{"formula": "La6BiO12", "sg": "R-3, rhombohedral", "xc": "MACE-MPA-0 (machine-learned potential)", "elastic stiffness constant C44 [GPa]": 42.19, "Poisson's ratio (Hill)": 0.332, "v_L (polycrystal) [km s⁻¹]": 5.116, "polycrystalline transverse sound velocity [km s⁻¹]": 2.564, "Debye temperature from elastic constants [K]": 335.2}
{"formula": "SrAl2Se4", "sg": "P4/nbm, tetragonal", "xc": "MACE-MPA-0+D3(BJ) (machine-learned potential)", "elastic stiffness constant C44 [GPa]": 24.02, "highest Gamma-point phonon wavenumber of the calculated cell [cm⁻¹]": 424.4, "Poisson's ratio (Hill)": 0.252, "v_L (polycrystal) [km s⁻¹]": 4.091, "polycrystalline transverse sound velocity [km s⁻¹]": 2.357, "Debye temperature from elastic constants [K]": 262.8}
{"formula": "YInS2", "sg": "R-3m, rhombohedral", "xc": "PET-OMAD-S (machine-learned potential)", "elastic stiffness constant C44 [GPa]": 24.83, "Poisson's ratio (Hill)": 0.268, "v_L (polycrystal) [km s⁻¹]": 4.277, "polycrystalline transverse sound velocity [km s⁻¹]": 2.409, "Debye temperature from elastic constants [K]": 274.5}
{"formula": "Ru2GeAl", "sg": "P4/mmm, tetragonal", "xc": "PET-OMat-S (machine-learned potential)", "elastic stiffness constant C44 [GPa]": 56.16, "Poisson's ratio (Hill)": 0.327, "v_L (polycrystal) [km s⁻¹]": 5.796, "polycrystalline transverse sound velocity [km s⁻¹]": 2.938, "Debye temperature from elastic constants [K]": 409.9}
{"formula": "NbCu2Pt", "sg": "P4/mmm, tetragonal", "xc": "PET-MAD-S 1.6 (machine-learned potential)", "elastic stiffness constant C44 [GPa]": 47.73, "Poisson's ratio (Hill)": 0.413, "v_L (polycrystal) [km s⁻¹]": 4.249, "polycrystalline transverse sound velocity [km s⁻¹]": 1.639, "Debye temperature from elastic constants [K]": 227.5}
{"formula": "Zr3Hf2AlC2", "sg": "P3m1, trigonal", "xc": "SevenNet-0 (machine-learned potential)", "elastic stiffness constant C44 [GPa]": 33.73, "Poisson's ratio (Hill)": 0.343, "v_L (polycrystal) [km s⁻¹]": 4.732, "polycrystalline transverse sound velocity [km s⁻¹]": 2.313, "Debye temperature from elastic constants [K]": 294.3}
{"formula": "BaNa2Mg", "sg": "Fm-3m", "xc": "HSE06 hybrid DFT", "elastic stiffness constant C44 [GPa]": 6.05, "Poisson's ratio (Hill)": 0.364}
{"formula": "Mg3BN3", "sg": "P4/mmm, tetragonal", "xc": "MACE-MPA-0 (machine-learned potential)", "elastic stiffness constant C44 [GPa]": 33.62, "Poisson's ratio (Hill)": 0.269, "v_L (polycrystal) [km s⁻¹]": 7.612, "polycrystalline transverse sound velocity [km s⁻¹]": 4.282, "Debye temperature from elastic constants [K]": 639.8}
{"formula": "InPbSb", "sg": "P6_3mc, hexagonal", "xc": "WC", "elastic stiffness constant C44 [GPa]": 28.65, "Poisson's ratio (Hill)": 0.307, "v_L (polycrystal) [km s⁻¹]": 2.742, "polycrystalline transverse sound velocity [km s⁻¹]": 1.446, "Debye temperature from elastic constants [K]": 153.3}
{"formula": "SrSc2TiO6", "sg": "P-3m1, trigonal", "xc": "PET-OMat-S (machine-learned potential)", "elastic stiffness constant C44 [GPa]": 47.18, "Poisson's ratio (Hill)": 0.363, "v_L (polycrystal) [km s⁻¹]": 6.847, "polycrystalline transverse sound velocity [km s⁻¹]": 3.171, "Debye temperature from elastic constants [K]": 448.9}
{"formula": "MgCu2VTe4", "sg": "I-42m, tetragonal", "xc": "PET-OMat-S (machine-learned potential)", "elastic stiffness constant C44 [GPa]": 14.10, "Poisson's ratio (Hill)": 0.385, "v_L (polycrystal) [km s⁻¹]": 3.466, "polycrystalline transverse sound velocity [km s⁻¹]": 1.498, "Debye temperature from elastic constants [K]": 164.8}
{"formula": "CaMg2NAs", "sg": "P4/mmm, tetragonal", "xc": "PET-OMAD-S (machine-learned potential)", "elastic stiffness constant C44 [GPa]": 55.18, "Poisson's ratio (Hill)": 0.195, "v_L (polycrystal) [km s⁻¹]": 6.889, "polycrystalline transverse sound velocity [km s⁻¹]": 4.241, "Debye temperature from elastic constants [K]": 542.9}